Simulation summary

When rhombohedral double perovskite Ba₂BiSbO₆ (on the lattice of Sr2BiSbO6) is calculated with HISS, the lowest Γ-point phonon frequency excluding acoustic modes (imaginary reported as negative) is 57.37 1/cm.
We ran PET-MAD-S 1.6 (machine-learned potential) on RuAl₂ (space group Fddd) (at 3 GPa) and found that its lowest Γ-point phonon frequency excluding acoustic modes (imaginary reported as negative) is 131.7 1/cm.
We ran MACE-MPA-0 (machine-learned potential) on AlLa₂Y (space group P4mm) and found that its lowest Γ-point phonon frequency excluding acoustic modes (imaginary reported as negative) is 56.04 1/cm.
We ran PET-OMAD-S+D3(BJ) (machine-learned potential) on 3R-MoSe₂ (+0.75% uniaxial strain along [11-20]) and found that its lowest Γ-point phonon frequency excluding acoustic modes (imaginary reported as negative) is 168.5 1/cm.
We ran PBEsol on MoIr₃ (space group P6₃/mmc) (+1.2% biaxial strain in the (11-20) plane) and found that its lowest Γ-point phonon frequency excluding acoustic modes (imaginary reported as negative) is 101.8 1/cm.
We ran r2SCAN+D3(BJ) on Pb₂ZnI₆ (space group P-31m) and found that its lowest Γ-point phonon frequency excluding acoustic modes (imaginary reported as negative) is 10.22 1/cm.
We ran PBEsol on GdNiAs (space group P63/mmc) (on the lattice of LaNiAs) and found that its lowest Γ-point phonon frequency excluding acoustic modes (imaginary reported as negative) is 72.11 1/cm.
We ran SevenNet-l3i5 (machine-learned potential) on FeN₂ (space group Pnnm) and found that its lowest Γ-point phonon frequency excluding acoustic modes (imaginary reported as negative) is 161.3 1/cm.
We ran r²SCAN on BaNiO₃ (space group P6₃mc) (+2.4% uniaxial strain along [1-100], other dimensions held) and found that its lowest Γ-point phonon frequency excluding acoustic modes (imaginary reported as negative) is 21.00 1/cm, its mean electronic dielectric constant ε∞ is 5.473 and its isotropically averaged refractive index n(λ → ∞) is 2.340.
When Pt₂CuGa (space group I4/mmm) is calculated with PBEsol, the lowest Γ-point phonon frequency excluding acoustic modes (imaginary reported as negative) is 87.13 1/cm.
We ran PBEsol on B3N2P (space group Imm2) and found that its lowest Γ-point phonon frequency excluding acoustic modes (imaginary reported as negative) is 358.3 1/cm, its average lattice thermal conductivity at 300 K is 187.6 W/mK and its average lattice thermal conductivity of the isotopically pure crystal at 300 K is 209.9 W/mK.
When SrPtO₃ (space group P6₃mc) is calculated with PBEsol, the lowest Γ-point phonon frequency excluding acoustic modes (imaginary reported as negative) is -137.8 1/cm, the mean electronic dielectric constant ε∞ is 4.944 and the isotropically averaged refractive index n(λ → ∞) is 2.224.
When IrPt₂Al₂ (space group P-3m1) is calculated with PET-OMAD-S (machine-learned potential), the lowest Γ-point phonon frequency excluding acoustic modes (imaginary reported as negative) is 120.2 1/cm.
We ran PBEsol on La₂AgIn₃ (space group P3m1) (at 1.5 GPa) and found that its lowest Γ-point phonon frequency excluding acoustic modes (imaginary reported as negative) is 79.38 1/cm.
When Heusler TiFe₂Ga is calculated with PBEsol, the lowest Γ-point phonon frequency excluding acoustic modes (imaginary reported as negative) is 230.0 1/cm.
We ran PET-OMat-S (machine-learned potential) on HfZrCuZn (space group P4mm) and found that its lowest Γ-point phonon frequency excluding acoustic modes (imaginary reported as negative) is 102.5 1/cm.
When RbNa₂H₃ (space group Immm) is calculated with r²SCAN, the lowest Γ-point phonon frequency excluding acoustic modes (imaginary reported as negative) is 76.00 1/cm.
When Sc2HfIr2 (space group P-3m1) (+0.75% uniaxial strain along [11-20]) is calculated with PBEsol, the lowest Γ-point phonon frequency excluding acoustic modes (imaginary reported as negative) is 120.3 1/cm.
When ZrMo₂O₈ (space group C2/m) is calculated with HSE06+D3(BJ), the lowest Γ-point phonon frequency excluding acoustic modes (imaginary reported as negative) is 56.75 1/cm.
When BaAu₂AgZn₂ (space group P-3m1) is calculated with PBEsol, the lowest Γ-point phonon frequency excluding acoustic modes (imaginary reported as negative) is 50.33 1/cm, the ab-plane electron-phonon resistivity at 300 K is 10.63 μΩ cm, the e-ph resistivity at 300 K (I ∥ c) is 39.89 μΩ cm, the electron-phonon coupling constant λ is 0.280 and the electronic mean free path at T = 300 K is 13.23 nm.
When Cu₆SnTeSe₄S₄ (space group Imm2) is calculated with PET-MAD-S 1.6 (machine-learned potential), the lowest Γ-point phonon frequency excluding acoustic modes (imaginary reported as negative) is -36.67 1/cm.
We ran r²SCAN on Hf₄RhZn (space group P4/mmm) and found that its lowest Γ-point phonon frequency excluding acoustic modes (imaginary reported as negative) is 61.97 1/cm.
We ran HSE06 on BaPdLiGa (space group R3m) and found that its lowest Γ-point phonon frequency excluding acoustic modes (imaginary reported as negative) is 39.50 1/cm.
We ran HSE06 on TiVC₂ (space group R-3m) and found that its lowest Γ-point phonon frequency excluding acoustic modes (imaginary reported as negative) is 228.9 1/cm.